GGA-PBE predicts that BiIn2GaSe6 in R3 ([11-20], [0001] shear strain component = +3.6%) has an electron effective mass of 0.24 m_e.